DFT results

We ran MACE-MPA-0 (machine-learned potential) on ZrTiN2O in Cm (+0.8% uniaxial strain along [100]) and found that its strain energy is 0.233 meV atom⁻¹ and its uniaxial normal stress (compression negative) is 0.819 GPa.
When an atomically thin sheet of S3 Se1 Sn2 (+1.5% uniaxial strain along the shortest lattice vector) is calculated with r2SCAN, the VBM depth below vacuum is 6.65 eV.